Calculated properties

r2SCAN meta-GGA gives WTa2Bi2K2O12 [Ama2, #40] an E_form of -2.40 eV atom⁻¹. r2SCAN meta-GGA gives BeNbSi [P63/mmc, #194] an E_form of -0.44 eV atom⁻¹. r2SCAN meta-GGA predicts that wolframite NbInO4 has an E_form of -2.51 eV atom⁻¹. PBE+D3 predicts that RhBaN [P4/mmm, #123] has an E_form of -0.51 eV atom⁻¹. r²SCAN+U gives La2CoFeO6 [C2/m] an E_form of -2.71 eV atom⁻¹. rev-vdW-DF2 gives BiCsF4 [P21, #4] an E_form of -2.65 eV atom⁻¹. r2SCAN meta-GGA predicts that Nb9S [P4/mmm] (no spin) has an E_form of -0.12 eV atom⁻¹. DFT (PBEsol) gives PtNaB [Pbam, #55] an E_form of -0.30 eV atom⁻¹.